DFT results

Compound; System; Functional; Remark; Smallest-magnitude principal value of the ³¹P hyperfine tensor [MHz]; ³¹P principal hyperfine coupling constant (intermediate in magnitude) [MHz]; Largest-magnitude eigenvalue of A(³¹P) [MHz]
GaP (gallium phosphide); Cd at the Ga position neighboring Cd at the Ga position (Cd_Ga–Cd_Ga), charge -1, spin 1/2, about C2v symmetry, nucleus: P with 2 Ga at 2.30 Å and 2 Cd at 2.52 Å, with the most spin; HSE06 hybrid DFT; the isotropic part lacks core polarization; -55.6; -57.5; 333